Computed values

scalar-relativistic Hartree-Fock run on two-atom system of uncharged As and Sb in free space, lowest-lying state found, measured from the free-atom dissociation limit (remark: not checked against measurements) finished: interaction energy ΔE_int at 2.2 Å = -0.259 eV
r2SCAN+rVV10 run on (101) face of alpha-cristobalite SiO2 carrying 4.9 hydroxyls per square nanometre as single silanols, C atom (in C12H15HfO; bonded to 3 C and Hf; one of 2 alike) of the adsorbed product of the step O-Hf(MeCp)2(OMe)* + H2O + H2O → O-Hf(MeCp)2(OH)* + MeOH + H2O (earlier: Hf(MeCp)2Me(OMe) binds at O-H and loses Me as CH4), adsorbed at an areal density of 0.61/nm² (remark: the product may have lower forms) finished: shortest C–C bond length = 1.41 Å, C-C bond length (max) = 1.49 Å, bond length d(C-Hf) = 2.57 Å, height z (z = 0 at the top heavy atom of the adsorbate-free surface) = 2.5 Å
DD-PBE0 run on O-site F dopant in a-InGaZnO4, O site, defect-free cell: d(O–Ga) = 1.86 Å, d(O–In) = 2.17 Å, d(O–Zn) = 2.18, 2.19 Å (remark: a learned potential made the glass; not checked against measurements; one site in one model) finished: reaction energy for filling the oxygen vacancy with ½F2 (charge state 0 → +1, Fermi level at the CBM, negative if favorable) = -4.07 eV, reaction energy for filling the oxygen vacancy with ½F2 (charge state +2 → +1, Fermi level at the CBM, negative if favorable) = -4.94 eV
HSE06 run on In4AsP3 (space group P-43m), B on P's site, an ordered alloy finished: B–In nearest-neighbour bond length for charge 0 = 2.34 Å, Δr(B) from the lattice site, q = 0 = 0.01 Å, B–In nearest-neighbour bond length for charge -1 = 2.29 Å, Δr(B) from the lattice site, q = -1 = 0.02 Å, B–In nearest-neighbour bond length for charge -2 = 2.25 Å, Δr(B) from the lattice site, q = -2 = 0.01 Å
PBE0-D3(BJ)//ωB97X-D3(BJ) run on electron-attachment-induced dissociation of gaseous CS into S⁻ and a neutral carbon atom (remark: not checked against measurements) finished: thermodynamic threshold (T = 0 K) = 5.14 eV
transition-state theory on r2SCAN+rVV10 run on a-HfO2 with an OH site density of 6.7 sites/nm², reaction O-H* + SiMe2(nBu)(NMe2) → O-SiMe2(nBu)* + HNMe2 (SiMe2(nBu)(NMe2) = butyl(dimethylamino)dimethylsilane), 1.19 nm² supercell, gas pressure 10 Pa (remark: not checked against measurements; one patch of a glass that a learned potential made) finished: Arrhenius-form activation energy for release of the gaseous product from the surface at 250 °C = 0.75 eV, log₁₀ of the Arrhenius prefactor for desorption of the gaseous reaction product, in s⁻¹, at 250 °C = 16.5, log10 of the desorption rate constant of the gaseous product in s⁻¹ at 250 °C = 9.3
transition-state theory on HSE06-D3(BJ)//r2SCAN+rVV10 with a ωB97M-V cluster correction run on otherwise hydrogen-terminated Si(110) surface, reaction SiHCl3(g) → SiCl3* + H* (dissociative adsorption) at two bonded surface atoms (bare Si and bare Si), slab model with a 1.25 nm² lateral cell (remark: r2SCAN+rVV10 missed its lab check on barriers) finished: log10(rate/s⁻¹) per free site from the gas at 1 Torr, 400 °C = -0.9, log10(rate/s⁻¹) per free site from the gas at 1 Torr, 600 °C = -0.4, log10(rate/s⁻¹) per free site from the gas at 1 Torr, 800 °C = 0.0, log10(rate/s⁻¹) per free site from the gas at 1 Torr, 1000 °C = 0.3, log k (base 10, s⁻¹) referenced to the adsorbed state, T = 400 °C = 6.8, log k (base 10, s⁻¹) referenced to the adsorbed state, T = 600 °C = 7.9
PBE0-D3(BJ)//ωB97X-D3(BJ) run on gas-phase MoOCl4 fragmenting into MoOCl3 and atomic chlorine (remark: not checked against measurements) finished: energy required to break the bond at T = 0 K = 2.04 eV
transition-state theory with Eckart tunneling on r2SCAN-D4//ωB97X-D3(BJ) run on gas-phase conversion of BCl3 to BCl2N(CH3)2 via protonolysis by HN(CH3)2 with release of HCl (remark: the same calculation in ωB97M-V missed its lab check on rates; overstated, as the saddle lies below the reactants) finished: log₁₀ of the second-order rate constant (cm³ molecule⁻¹ s⁻¹) in the infinite-pressure limit at 100 °C = -12.5, log₁₀ of the second-order rate constant (cm³ molecule⁻¹ s⁻¹) in the infinite-pressure limit at 200 °C = -12.9, log₁₀ of the second-order rate constant (cm³ molecule⁻¹ s⁻¹) in the infinite-pressure limit at 300 °C = -13.2, log₁₀ of the second-order rate constant (cm³ molecule⁻¹ s⁻¹) in the infinite-pressure limit at 400 °C = -13.3
r²SCAN run on polar o-HfO2 co-doped with cation-site Ta (12.5%) and anion-site N (6.25%), stress-free, one Hf28Ta4O60N4 SQS, monodomain, 1 = long axis, 3 = polarization direction with fluorite as the nonpolar reference (remark: not checked against measurements) finished: elastic tensor component C44 = 96 GPa, elastic tensor component C55 = 93 GPa, elastic tensor component C66 = 135 GPa
r2SCAN+rVV10 run on substrate-free TiO2 film (tetragonal rutile, P42/mnm) with (110) orientation and 4 layers of cations, peroxo groups on both faces, from 2 extra O on each per 38 Å², 2×1 cell (remark: not checked against measurements) finished: distance between cation planes 1 and 2, counting inward from the surface (average of top and bottom faces) = 3.233 Å, distance between cation planes 2 and 3, counting inward from the surface (average of top and bottom faces) = 3.287 Å
LDA run on 3 ML film of MoSe2 with layer sequence (AbA)(BcB)(CaC), registry given bottom first, anions in caps, applied Ez = D/ε0 with z pointing up, frozen ions (remark: not checked against measurements) finished: slope of the potential step versus applied field (out-of-plane electronic polarizability per unit area divided by ε_0) = 16.93 Å
r2SCAN on r2SCAN+rVV10 geometries run on bare Ru(0001) surface, intact adsorbed 1,3-dimethylimidazol-2-ylidene, adsorbed at an areal density of 0.99/nm² finished: work function after adsorption = 3.54 eV
r2SCAN ΔSCF on r2SCAN+rVV10 geometries run on bare Mo(110) surface, C atom (bonded to H, N and C, and to 2 Mo of the surface) of intact adsorbed pyridine, adsorbed at an areal density of 0.89/nm² (remark: its lab check passed, but had no case like this) finished: C 1s BE (vs. EF, one-point calibration to experiment) = 285.12 eV
ωB97M-V/C-PCM//B3LYP-D4 with no outer waters run on the aqueous equilibrium [Ru(H2O)6]³⁺ + C6H4O2²⁻ ⇌ [Ru(C6H4O2)(H2O)4]⁺ + 2 H2O, ligand, in any protonation state: catecholate (remark: the same calculation in ωB97M-V/SMD missed its lab check) finished: log10 K_assoc at T = 25 °C = 66.4
r2SCAN on r2SCAN+rVV10 geometries run on carbon-doped oxide (SiCOH) with two CH3 for every three Si (amorphous Si27C18O45H54 model), reaction Si-CH3 + HCl → Si-Cl + CH4 of one molecule with one Si-CH3 bond, single typical site: bond length 1.84 Å, Si under attack with 3 O and 1 C neighbors, departing C with 3 H and 1 Si neighbors and angles to the bond of 107°, 112° and 113° (remark: barely checked against measurements; the glass is a bond-switching model; probably about 0.2 eV too low, to judge by coupled cluster on molecules) finished: energy of the transition state with respect to the separated reactants (free molecule and glass) = 1.87 eV, Ea (from the molecule's lowest state next to the bond) = 1.64 eV
RPBE run on niobium tin carbide MAX phase (space group P63/mmc, hexagonal) (remark: not checked against measurements) finished: electron-phonon coupling constant λ = 0.426, transport electron-phonon coupling constant λtr along a = 0.454, c-axis transport electron–phonon coupling constant = 0.480, logarithmic average phonon frequency ω_log = 22.1 meV
PBE0-D3(BJ)//ωB97X-D3(BJ) run on gas-phase dissociative electron attachment e⁻ + Hguan → (CH3)2NC(NH)NCH(CH3)2 + iPr⁻, parent molecule: N,N'-diisopropyl-N'',N''-dimethylguanidine (remark: not checked against measurements) finished: thermodynamic threshold (T = 0 K) = 3.54 eV
r2SCAN+rVV10//rev-vdW-DF2 run on the reaction H2* + Cl* → HCl* + H* on Al/Ni-terminated NiAl(110) precovered with 8.5 Cl per nm², 0.94 nm² cell (remark: not checked against measurements) finished: ΔE_rxn (species adsorbed separately) = 0.28 eV
r2SCAN+rVV10 run on Hf(NEtMe)4 adsorbed on bare cubic TaN(100), distorted, coverage 0.65 per nm², intact (remark: the thin slab distorts; the surface is metastable, as it has a lower form) finished: Bader charge on the adsorbate (net, positive for electron loss) = -0.23 e, ΔΦ_ads = -1.03 eV
scalar-relativistic r2SCAN run on two-atom system of uncharged Cl and Cd in free space, lowest state identified, spin-unrestricted SCF finished: net number of unpaired spins at a separation of 2.2 Å = 1
r2SCAN+rVV10 run on isolated slab with 6 metal-atom layers built from bulk ferroelectric Pca21 ZrO2 in the (101) orientation, P ∥ c, 3 H2O(ads) per face and 1 H⁺ transferred (+ face → − face) per 37 Å² cell (remark: the same calculation in HSE06 missed its lab check; sensitive to the arrangement of H; the k-mesh can miss a band edge) finished: ionization energy from the bulk VBM at the positive polar surface = 6.72 eV, bulk-referenced ionization potential of the negatively polarized surface = 5.47 eV